Calculated properties

MgTlO$_6$I (No. 149) | r2SCAN | compression modulus: 132 GPa
Ge$_5$S$_7$ (No. 12) | PBEsol | ΔE$_f$: -0.29 eV per atom
VWFe (P4/nmm) | TM (remark: doubtful) | ΔE$_f$: -0.06 eV per atom
RuCu4Ni4 (I4/mmm) | r2SCAN | calculated band gap: 0.00 eV